- Mg-Si co-doped wurtzite AlN with 8.33% Mg and 8.33% Si on the cation sites, ε = +3% (biaxial), (0001) film, Al₄₀Mg₄Si₄N₄₈ SQS supercell, collective wurtzite-to-wurtzite inversion via the layered-hexagonal geometry: DFT-r2SCAN (remark: not checked against measurements) activation barrier for ferroelectric switching 218.2 meV per formula unit, energy of the polarization-reversed state with respect to the starting state, for a fixed dopant arrangement 2.3 meV per formula unit, half the switched polarization along c 121.2 μC/cm2